Calculated properties

According to r2SCAN+D3(BJ), a neutral copper interstitial defect in Ga3P2As (space group Cc, no. 9) (relative to the pure elements, supercell of 36 atoms) has a formation energy of 2.5 eV. At the DFT (r2SCAN) level, a neutral ytterbium monovacancy in cubic Laves phase YbFe2 (24-atom supercell) (remark: doubtful) shows a density of states within about 0.4 eV of the Fermi level of 1.973 states/eV per atom. According to DFT (r2SCAN), antimony-site ruthenium in In4N2PSb (space group Amm2, no. 38) (1 of 4 replaced) has a density of states within about 0.4 eV of the Fermi level of 0.182 states/eV per atom. According to DFT-PBEsol, the (0 0 1) Zr2CuGe4 surface (space group Cmcm, no. 63) (5.6 Å thick film) has a mean distance to the nearest neighbour of 2.595 Å, a distance between the film's outermost nuclei of 4.006 Å and a shortest distance between two atoms of 2.402 Å. At the PBEsol+DMFT level, eta-carbide-type Ti4Ni2O shows a largest lasting moment of a d shell in the paramagnet of 0.352 μB and a largest instantaneous moment of a d shell of 1.659 μB. At the hybrid DFT (HSE06) level, F substituting for N in HfZr2N (space group R-3m) (1 in 7) shows a density of states within about 0.4 eV of the Fermi level of 0.677 states/eV per atom. According to DFT-PBEsol, ScMn2C2 (space group Fddd) has a formation energy of -0.4 eV/atom. According to DFT-PBEsol, Rh2Sn3 (space group P6_3/mmc, no. 194) has a lowest optical phonon at the zone centre (negative if imaginary) of 63.02 cm⁻¹. At the TPSS level, SrGeV2O8 (space group C2/m, no. 12) (remark: doubtful: it includes the strain energy of another functional's geometry) shows a formation energy of -2.3 eV/atom. According to hybrid DFT (HSE06), Sn substituting for In in Ag2InSe2S (space group Cc) (1 in 6) has a density of states within about 0.4 eV of the Fermi level of 0.420 states/eV per atom. At the LDA+SOC level, a sheet of NbMoSe2Te2 (space group Cm) (2 layers) shows a density of states within about 0.2 eV of the Fermi level of 0.729 states/eV per atom. At the DFT-PBEsol level, platinum-site gallium in Fe4Co2PtNi (space group P4/mmm, no. 123) (1 of 4 replaced) shows a density of states within about 0.4 eV of the Fermi level of 1.115 states/eV per atom, a spin polarisation near the Fermi level of -23.11 %, a net spin moment of the cell of 55.63 μB and a largest spin moment on one atom of 2.600 μB.